Simulation summary

r²SCAN+rVV10 predicts that Mo3VTlS8 (P63/mmc) has an elastic shear modulus of 27 GPa and an E-modulus of 67 GPa.

r²SCAN+rVV10 predicts that Ga3ZnNiGd (Cmcm) has an elastic shear modulus of 62 GPa.

r2SCAN meta-GGA gives VCuO3 (Im-3) an elastic shear modulus of 110 GPa and an E-modulus of 287 GPa.

DFT (PBE) predicts that NaGdO2 (I41/amd) has an elastic shear modulus of 51 GPa and an E-modulus of 130 GPa.

r2SCAN meta-GGA gives TaVW4C3 (Cm) an elastic shear modulus of 168.1 GPa and an E-modulus of 430 GPa.

r2SCAN meta-GGA gives W3Ba2K2O12 (C2) an elastic shear modulus of 12.1 GPa and an E-modulus of 31 GPa.

r²SCAN+rVV10 gives FeLi3N2 (Ibam) an elastic shear modulus of 77 GPa and an E-modulus of 183 GPa.

r2SCAN meta-GGA predicts that Sn2Au3Pd4Mg3 (P-3m1) has an elastic shear modulus of 21 GPa and an E-modulus of 59 GPa.

r²SCAN+rVV10 gives K2CsAs (Fm-3m) an elastic shear modulus of 10.9 GPa and an E-modulus of 27.2 GPa.

r2SCAN meta-GGA predicts that UNaO3Br (Cmcm) (nonmagnetic calculation) has an elastic shear modulus of 10 GPa and an E-modulus of 27 GPa.

r2SCAN meta-GGA gives AlYbB4 (Cmmm) an elastic shear modulus of 159 GPa and an E-modulus of 366 GPa.

r²SCAN+rVV10 predicts that CaSnO2(OH)2 (P21/c) has an elastic shear modulus of 67 GPa and an E-modulus of 171 GPa.

DFT (PBE) gives Ce2PtIn8 (P4/mmm) an elastic shear modulus of 34.7 GPa and an E-modulus of 88 GPa.

r2SCAN meta-GGA predicts that Cr3O4 (I41/amd) has an elastic shear modulus of 70.6 GPa and an E-modulus of 186 GPa.

r2SCAN meta-GGA gives Cd2La (P6/mmm) an elastic shear modulus of 24 GPa and an E-modulus of 63 GPa.

r2SCAN meta-GGA predicts that LiS4 (C2) has an elastic shear modulus of 4.7 GPa and an E-modulus of 12 GPa.

r2SCAN meta-GGA gives LuLaF6 (P21/m) an elastic shear modulus of 41 GPa and an E-modulus of 109 GPa.

r²SCAN+rVV10 predicts that monoclinic Ga2O3 has an elastic shear modulus of 80 GPa and an E-modulus of 210 GPa. Experimentally, it has a shear modulus of 88 GPa (β, 298 K, Voigt average of measured single-crystal stiffnesses) and a Young's modulus of 261 GPa (β, single crystal, thin suspended crystal, nanomechanical resonator).

r2SCAN meta-GGA gives PbCuSc (Pnma) an elastic shear modulus of 35 GPa and an E-modulus of 93 GPa.

DFT (PBE) gives NiScB2 (Pnma) an elastic shear modulus of 128 GPa and an E-modulus of 312 GPa.

r2SCAN meta-GGA gives Ni3TeO6 (R-3) an elastic shear modulus of 86 GPa and an E-modulus of 223 GPa.

r²SCAN+U predicts that Co2O3 (Fddd) has an elastic shear modulus of 121.5 GPa and an E-modulus of 301 GPa.

DFT (PBE) gives LaB3O6 (P63) (nonmagnetic calculation) an elastic shear modulus of 58 GPa and an E-modulus of 151 GPa.

r²SCAN+U predicts that Pb8BeMn8O32B7 (P1) has an elastic shear modulus of 34 GPa and an E-modulus of 87 GPa.

r2SCAN meta-GGA predicts that Hg2Eu (P6/mmm) has an elastic shear modulus of 16 GPa and an E-modulus of 43 GPa.

r2SCAN meta-GGA predicts that D022 Pd3Ta (I4/mmm) has an elastic shear modulus of 92 GPa and an E-modulus of 245 GPa.

r²SCAN+rVV10 predicts that Mo2W2O11Cl2 (C2) has an elastic shear modulus of 31.8 GPa and an E-modulus of 76.3 GPa.

r²SCAN+rVV10 gives AuRbS (P21/m) an elastic shear modulus of 6 GPa and an E-modulus of 15 GPa.

r2SCAN meta-GGA gives AuCu3-type In3Sc (Pm-3m) an elastic shear modulus of 23 GPa and an E-modulus of 61 GPa.

r2SCAN meta-GGA predicts that AuRh3Mn4 (I4/mmm) has an elastic shear modulus of 86 GPa and an E-modulus of 219 GPa.

r2SCAN meta-GGA gives ZrCuSiAs-type LaZnAsO (P4/nmm) an elastic shear modulus of 42 GPa and an E-modulus of 106 GPa.

DFT (PBE) predicts that PtIrLu2 (Fm-3m) has an elastic shear modulus of 42 GPa and an E-modulus of 115 GPa.